DFT results

Compound; Space group; Functional; Remark; ΔE_mix vs. P4/nmm HfTaNb and P4/nmm HfMoNb [meV/atom]
Hf4TaMo3Nb4; I4mm; TM; doubtful: it includes the strain energy of another functional's geometry; 9.741